Computed values

HSE predicts that MgY2 [I4/mmm] (+0.75% biaxial strain in the (100) plane) has a calculated band gap of 0.0 eV.
DFT-LDA predicts that cubic TaRuPd$_{4}$ [F$\bar{4}$3m, #216] has a net magnetic moment of 0.1 μB per atom.
GGA-PBEsol predicts that triclinic Zn$_{2}$Cd$_{3}$Hg$_{3}$Se$_{2}$Te$_{6}$ [P1, #1] has a volume of 31 Å³ per atom.
PET-MAD-S 1.6 (machine-learned potential) predicts that orthorhombic VNb$_{2}$TaSi$_{4}$ [Pmmm, #47] (under 12 GPa pressure) has a volume of 14 Å³ per atom.
r2SCAN+D3(BJ) gives HfZrV6Ge4 [Amm2] (remark: doubtful: the average over energy may be far from the value at the Fermi level itself, and can even change the other way) a density of states within about 0.4 eV of the Fermi level of 0.481 states/eV per atom.
TM gives BaNiGe3 [I4mm] a density of states within about 0.2 eV of the Fermi level of 0.367 states/eV per atom.
DFT-LDA gives rhombohedral TiSnPtSe$_{6}$ [R3, #146] (remark: doubtful: the gap is so narrow that the bands may be crossed or inverted) a calculated band gap of 0.0 eV.
GGA-PBEsol gives hexagonal Y$_{2}$TiAu$_{6}$ [P6/mmm, #191] (remark: without LO-TO splitting) a highest zone-center phonon frequency of 180 cm⁻¹.